First-principles data

formula	symmetry	case	method	mean strain normal to the load axis [%]
Fe2CoNi2	I4mm	-1.2% uniaxial strain along [001]	DFT-PBEsol	0.422
BiVS4	P-6m2, hexagonal	+1.2% [1-100] uniaxial strain	PBE+D3(BJ)	-0.514
TiSn3Se8	P-3m1, trigonal	+2% [1-100] uniaxial strain	PBE+D3(BJ)	-0.642
YNbO4	I-4m2, tetragonal	+2% [110] uniaxial strain	DFT-PBEsol	-0.845
AlCu	R-3m	+2.4% uniaxial strain along [0001]	DFT-PBEsol	-0.597
Sr2TiSnO6	I4/m, tetragonal	-1.6% [001] uniaxial strain	DFT-PBEsol	0.496
Pb2ZrTiO6	I4mm, tetragonal	+0.8% [001] uniaxial strain	DFT-PBEsol	-0.201
AgBiO3	R-3	+2.4% uniaxial strain along [0001]	DFT-r2SCAN	-0.546
AgLi5AlSn	R3m, rhombohedral	-0.8% [0001] uniaxial strain	DFT-PBEsol	0.086
MgAl	R-3m, rhombohedral	+1% [1-100] uniaxial strain	DFT-PBEsol	-0.213
BaCdBiF	P4/nmm, tetragonal	-2% [001] uniaxial strain	DFT-PBE	0.546
Ga3Al2PAs4	R3m, rhombohedral	+2% [0001] uniaxial strain	DFT-PBE	-0.341